Simulation summary

r2SCAN meta-GGA run on amorphous In-Zn-O with In:Zn = 1:3, Zn atom (neighbours O at 1.91, 2.00, 2.07 and 2.41 Å; H at 1.65 Å; nearest metal Zn at 2.86 Å; 1.65 Å from the defect) at an O vacancy with one H 3.7 Å away (charge -1; as H on metal; the missing O was bonded to 4 Zn; the metals nearest to the vacant site are Zn at 1.3 Å, Zn at 1.7 Å, Zn at 1.7 Å, Zn at 2.8 Å and In at 3.3 Å) (remark: such values missed their lab check; a learned potential made the glass; it may ionize in a larger cell; metals trap two of the electrons, and in HSE06 such forms are almost never as stable as charge +1; includes a lasting rearrangement of the glass) finished: C_Q(⁶⁷Zn) = 18.2 MHz, quadrupolar asymmetry parameter η_Q = 0.57
r2SCAN with semicore states run on amorphous In-Zn-O with In:Zn = 1:2, Zn atom (bonded to 5 O at 1.97 to 2.35 Å), pristine, quenched model 3 (remark: such values missed their lab check; a learned potential made the glass) finished: C_Q(⁶⁷Zn) = 26.2 MHz
r2SCAN meta-GGA run on amorphous In-Zn oxide (In:Zn = 1:5), Zn atom (bonded to 4 O; to 5 O without the defect; 3.50 Å from the defect) at interstitial H (charge -1; as H on metal; nearest metals Zn at 1.7 Å, Zn at 1.7 Å, Zn at 2.6 Å, In at 2.6 Å and In at 3.3 Å) (remark: such values missed their lab check; a learned potential made the glass; usually not the lowest form at this charge) finished: C_Q(⁶⁷Zn) = 19.2 MHz, quadrupolar asymmetry parameter η_Q = 0.88
r2SCAN meta-GGA run on amorphous Ga-Zn oxide (Ga:Zn = 1:5), Zn atom (bonded to 4 O; 3.92 Å from the defect) at an O vacancy (charge +2; the missing O was bonded to 4 Zn; nearest metals Zn at 1.9 Å, Zn at 2.0 Å, Zn at 2.3 Å, Zn at 2.4 Å and Ga at 2.9 Å) (remark: such values missed their lab check; a learned potential made the glass; the sign means little, as η is near 1) finished: C_Q(⁶⁷Zn) = -13.5 MHz, quadrupolar asymmetry parameter η_Q = 0.97
LAK on r2SCAN geometries run on amorphous Ga-Zn-O with Ga:Zn = 1:2, Zn atom (bonded to 4 O at 1.96 to 2.16 Å), pristine, quenched model 4 (remark: such values missed their lab check; a learned potential made the glass) finished: C_Q(⁶⁷Zn) = 32.2 MHz
HSE06 on r2SCAN geometries run on amorphous In-Ga-Zn-O (In:Ga:Zn = 1:3:6), Zn atom (bonded to 4 O; 3.16 Å from the defect) at an O vacancy holding two H (charge 0; as two H on metals; the missing O was bonded to 4 Zn; nearest metals Zn at 1.8 Å, Zn at 2.1 Å, Zn at 2.4 Å, Zn at 2.8 Å and Ga at 3.4 Å) (remark: such values missed their lab check; a learned potential made the glass) finished: C_Q(⁶⁷Zn) = 31.8 MHz
r2SCAN meta-GGA run on amorphous In-Ga-Zn-O (In:Ga:Zn = 5:1:6), Zn atom (bonded to 5 O; 3.92 Å from the defect) at interstitial H (charge +1; as a hydroxyl; nearest metals Zn at 2.4 Å, Zn at 2.4 Å, In at 2.6 Å, Ga at 2.7 Å and In at 2.9 Å) (remark: such values missed their lab check; a learned potential made the glass) finished: C_Q(⁶⁷Zn) = -23.8 MHz, quadrupolar asymmetry parameter η_Q = 0.46
HSE06 on r2SCAN geometries run on amorphous Ga-Zn oxide (Ga:Zn = 1:1), Zn atom (bonded to 4 O; to 3 O without the defect; 2.55 Å from the defect) at interstitial H (charge -1; as a hydroxyl; nearest metals Zn at 2.4 Å, Zn at 2.4 Å, Zn at 2.5 Å, Zn at 2.6 Å and Ga at 2.7 Å) (remark: such values missed their lab check; a learned potential made the glass; metals trap two of the electrons; includes a lasting rearrangement of the glass) finished: C_Q(⁶⁷Zn) = -28.9 MHz
HSE06 on r2SCAN geometries run on amorphous In-Zn oxide (In:Zn = 2:1), Zn atom (bonded to 4 O; 3.88 Å from the defect) at interstitial H (charge +1; as a hydroxyl; nearest metals In at 2.6 Å, In at 2.7 Å, In at 3.0 Å, In at 3.1 Å and In at 3.1 Å) (remark: such values missed their lab check; a learned potential made the glass; includes a lasting rearrangement of the glass) finished: C_Q(⁶⁷Zn) = -20.1 MHz
r2SCAN with semicore states run on amorphous In-Ga-Zn-O (In:Ga:Zn = 2:1:3), Zn atom (bonded to 5 O at 1.97 to 2.33 Å), pristine, quenched model 7 (remark: such values missed their lab check; a learned potential made the glass) finished: C_Q(⁶⁷Zn) = 6.2 MHz
LAK on r2SCAN geometries run on amorphous In-Ga-Zn-O (In:Ga:Zn = 1:1:2), Zn atom (bonded to 4 O at 1.98 to 2.02 Å), pristine, quenched model 8 (remark: such values missed their lab check; a learned potential made the glass) finished: C_Q(⁶⁷Zn) = -11.6 MHz
LAK on r2SCAN geometries run on amorphous In-Zn oxide (In:Zn = 5:1), Zn atom (bonded to 5 O; 3.96 Å from the defect) at an O vacancy holding two H (charge +2; as one H on metal and a hydroxyl; the missing O was bonded to 3 In; nearest metals In at 2.0 Å, In at 2.1 Å, In at 2.3 Å, Zn at 3.4 Å and In at 3.6 Å) (remark: such values missed their lab check; a learned potential made the glass; the sign means little, as η is near 1) finished: C_Q(⁶⁷Zn) = 20.4 MHz
r2SCAN meta-GGA run on amorphous In-Ga-Zn-O (In:Ga:Zn = 1:1:4), Zn atom (bonded to 5 O; to 4 O without the defect; 2.73 Å from the defect) at interstitial H (charge -1; as a hydroxyl; nearest metals Zn at 2.5 Å, Zn at 2.5 Å, In at 2.7 Å, Zn at 2.7 Å and Zn at 2.8 Å) (remark: such values missed their lab check; a learned potential made the glass; metals trap two of the electrons, and in HSE06 such forms are almost never as stable as charge +1; includes a lasting rearrangement of the glass) finished: C_Q(⁶⁷Zn) = 17.8 MHz, quadrupolar asymmetry parameter η_Q = 0.80